We ran harmonic transition-state theory on r2SCAN+rVV10//rev-vdW-DF2 on the elementary step *CH + *O → *C + *OH over Mo(111) (remark: the same calculation in rev-vdW-DF2 missed its lab check on barriers) and found that its common logarithm of the rate constant of the forward reaction in s⁻¹ per site, at 200 °C and unit coverages is 4.4, its common logarithm of the rate constant of the forward reaction in s⁻¹ per site, at 300 °C and unit coverages is 5.9, its common logarithm of the rate constant of the forward reaction in s⁻¹ per site, at 400 °C and unit coverages is 6.9 and its log10 of the backward rate constant in site⁻¹ s⁻¹ at 300 °C and unit coverages is 11.2.
When SiSiSi* → Si<sub>2</sub>* + Si* on Ir(111) is calculated with harmonic transition-state theory on r2SCAN+rVV10//rev-vdW-DF2 (remark: the same calculation in rev-vdW-DF2 missed its lab check on barriers; an adsorbate's atoms are at most weakly bonded to each other; the barrier may be too low, as DFT didn't follow the whole path; a reactant or product has no intact minimum), the decadic logarithm of the forward rate coefficient in s⁻¹ at 200 °C is 8.3, the decadic logarithm of the forward rate coefficient in s⁻¹ at 300 °C is 9.1 and the decadic logarithm of the forward rate coefficient in s⁻¹ at 400 °C is 9.6.
When the reaction Ru(acac)2(CO)2* + O* → Ru(acac)2(CO)* + CO2* on Ru(10-15) (acac: acetylacetonate) is calculated with harmonic transition-state theory on RPBE//rev-vdW-DF2 (remark: only an estimate, as no saddle converged), the common logarithm of the rate constant of the forward reaction in s⁻¹ per site, at 200 °C and unit coverages is -3.2, the common logarithm of the rate constant of the forward reaction in s⁻¹ per site, at 300 °C and unit coverages is -0.1, the common logarithm of the rate constant of the forward reaction in s⁻¹ per site, at 400 °C and unit coverages is 2.1 and the log10 of the backward rate constant in site⁻¹ s⁻¹ at 300 °C and unit coverages is -12.6.
We ran harmonic transition-state theory on RPBE//rev-vdW-DF2 on the reaction AlCl2F* → AlCl2* + F* on Al/Ni-terminated NiAl(110) and found that its decadic logarithm of the forward rate coefficient in s⁻¹ at 200 °C is 6.6, its decadic logarithm of the forward rate coefficient in s⁻¹ at 300 °C is 7.8, its decadic logarithm of the forward rate coefficient in s⁻¹ at 400 °C is 8.6, its log10 of the backward rate constant in site⁻¹ s⁻¹ at 300 °C and unit coverages is 11.4 and its log10 of the reactive uptake coefficient per gas-surface collision at T = 300 °C is -1.5.